First-principles data

We ran DFT (r2SCAN) on the 9 O atoms (those within 4 Å of the defect) at an O vacancy (charge +2; the missing O was bonded to 2 Ga and 1 Zn; nearest metals Ga at 2.5 Å, Ga at 2.9 Å, Zn at 3.0 Å, Ga at 3.6 Å and In at 3.8 Å) in low-density a-InGaZnO$_4$ (ρ = 4.75 g/cm³) (remark: not checked against measurements; a learned potential made the glass; without the cell's charged background, about 0.2 eV higher per unit of positive charge) and found that its initial-state ⟨E$_B$(defect) − E$_B$(no defect)⟩ for the O 1s level of the same atoms is 0.54 eV.